Computed values

orthorhombic scandium(III) selenide (Sc2Se3) (Fddd), As incorporated on the Se sublattice (As_{Se}), 32h site at (0.12, 0.37, 0.21) by r2SCAN with HSE06 band edges (remark: further charges may be stable) => transition level ε(-1/0) measured from the VBM 0.37 eV, transition level ε(-1/0) measured down from the CBM 1.08 eV
polar orthorhombic hafnia (Pca21), Sc-Sc pair (Sc_{Hf}–Sc_{Hf}) by DFT-HSE06 => pairing energy (Sc_{Hf}× + Sc_{Hf}× -> (Sc_{Hf}-Sc_{Hf})×, > 0 is attractive) 1.05 eV, pairing energy (Sc_{Hf}′ + Sc_{Hf}′ -> (Sc_{Hf}-Sc_{Hf})′′, > 0 is attractive) -0.17 eV
monoclinic Ba2ZnO3 (C2/c), H at an interstitial site (H_{i}) by DFT-HSE06 => transition level ε(-1/+1) measured from the VBM 2.92 eV, transition level ε(-1/+1) measured down from the CBM 1.48 eV
6H-Ba3CaIr2O9 (010) surface (C2/c), terminated by a half-occupied layer of Ba2Ca2 over O by DFT-r2SCAN => work function 2.40 eV
trigonal BiGeTe3 (10-12) surface (P-31m), terminated by Te over Te, BiGe, Te and Te by r2SCAN+rVV10 => displacement of surface tellurium atoms away from the middle of the slab -0.07 Å
post-aragonite barium carbonate, Cu at an interstitial site (Cu_{i}) by r2SCAN with HSE06 band edges (remark: further charges may be stable) => unpaired-spin count for q = +2 1, unpaired-spin count for q = +1 0.00, unpaired-spin count for q = -1 0.00
HP2-silicon disulfide (P21/c), Al incorporated on the Si sublattice (Al_{Si}), 4e site at (0.37, 0.13, 0.0), most favorable growth conditions for the defect by r2SCAN with HSE06 band edges (remark: further charges may be stable) => E_f(q = +3, EF = E_VBM) 1.78 eV, E_f(q = +1, EF = E_VBM) 1.63 eV, E_f(q = 0, EF = E_VBM) 1.04 eV, E_f(q = -1, EF = E_VBM) 2.14 eV
m-zirconium dioxide, Y-H pair (Y_{Zr}–H_{i}) by DFT-HSE06 => total magnetic moment in charge state +1 1 μ_B, total magnetic moment in charge state 0 0 μ_B, total magnetic moment in charge state -2 0 μ_B
monoclinic TiIrTe4 (P2/m) by r2SCAN+rVV10 => computed Eg (1L) 0.00 eV
tetragonal barium calcium tungstate (Ba2CaWO6) (I4/m), (110) face, terminated by O over 2 Ba, from the bulk band edges by DFT-r2SCAN => electron affinity 1.14 eV
triclinic Ca2TiSnSi2O10 (P-1), Al incorporated on the Si sublattice (Al_{Si}) by DD-RSH-CAM => transition level ε(-1/0) measured from the VBM 2.23 eV, transition level ε(-1/0) measured down from the CBM 4.86 eV
rutile titanium dioxide (P42/mnm), Zn incorporated on the Ti sublattice (Zn_{Ti}) by DD-RSH-CAM => transition level ε(-2/-1) measured from the VBM 1.04 eV, transition level ε(-2/-1) measured down from the CBM 3.03 eV